DFT results

compound  symmetry  system  theory  computed electronic band gap [eV]
CuPt2(001) surface  Pnma, #62  8.1 Å film  HSE06  0.0